Simulation summary

We ran r²SCAN on NpCr2Si2C in P4/mmm and found that its reflectance at a wavelength of 450 nm is 46 %, its reflectance at a wavelength of 550 nm is 49 %, its reflectance at a wavelength of 633 nm is 47 % and its reflectance at a wavelength of 650 nm is 48 %. When tetragonal Ca₂NiCoN₂ in No. 136 is calculated with r²SCAN, the reflectance at a wavelength of 450 nm is 34 %, the reflectance at a wavelength of 550 nm is 42 %, the reflectance at a wavelength of 633 nm is 45 % and the reflectance at a wavelength of 650 nm is 45 %. We ran r²SCAN on orthorhombic Pd₃PtAg₄ in No. 71 and found that its reflectance at a wavelength of 450 nm is 54 %, its reflectance at a wavelength of 550 nm is 59 %, its reflectance at a wavelength of 633 nm is 63 % and its reflectance at a wavelength of 650 nm is 64 %. When Hf2NiAu3 in P4mm is calculated with r²SCAN, the reflectance at a wavelength of 450 nm is 51 %, the reflectance at a wavelength of 550 nm is 47 %, the reflectance at a wavelength of 633 nm is 45 % and the reflectance at a wavelength of 650 nm is 44 %. When Y3Ni2Ag in P4/mmm is calculated with r²SCAN, the reflectance at a wavelength of 450 nm is 39 %, the reflectance at a wavelength of 550 nm is 41 %, the reflectance at a wavelength of 633 nm is 46 % and the reflectance at a wavelength of 650 nm is 48 %. When monoclinic Y₄BeI₅ in No. 12 is calculated with r2SCAN+rVV10, the reflectance at a wavelength of 450 nm is 22 %, the reflectance at a wavelength of 550 nm is 21 %, the reflectance at a wavelength of 633 nm is 23 % and the reflectance at a wavelength of 650 nm is 23 %. We ran r²SCAN on CuIrS4 in P21/c and found that its reflectance at a wavelength of 450 nm is 32 %, its reflectance at a wavelength of 550 nm is 34 %, its reflectance at a wavelength of 633 nm is 41 % and its reflectance at a wavelength of 650 nm is 43 %. When LaPdAl in Pbcm is calculated with r²SCAN, the reflectance at a wavelength of 450 nm is 50 %, the reflectance at a wavelength of 550 nm is 57 %, the reflectance at a wavelength of 633 nm is 60 % and the reflectance at a wavelength of 650 nm is 61 %. We ran r2SCAN+rVV10 on BaCa2LaTe4 in P2/m and found that its reflectance at a wavelength of 450 nm is 26 %, its reflectance at a wavelength of 550 nm is 18 %, its reflectance at a wavelength of 633 nm is 15 % and its reflectance at a wavelength of 650 nm is 14 %. When RbCuBr3 in I4/mmm is calculated with r2SCAN+U+rVV10, the reflectance at a wavelength of 450 nm is 7 %, the reflectance at a wavelength of 550 nm is 21 %, the reflectance at a wavelength of 633 nm is 17 % and the reflectance at a wavelength of 650 nm is 16 %. When orthorhombic RuPtP in No. 62 is calculated with r²SCAN, the reflectance at a wavelength of 450 nm is 44 %, the reflectance at a wavelength of 550 nm is 52 %, the reflectance at a wavelength of 633 nm is 54 % and the reflectance at a wavelength of 650 nm is 54 %. When hexagonal Ni₂Si is calculated with r²SCAN, the reflectance at a wavelength of 450 nm is 40 %, the reflectance at a wavelength of 550 nm is 47 %, the reflectance at a wavelength of 633 nm is 52 % and the reflectance at a wavelength of 650 nm is 53 %.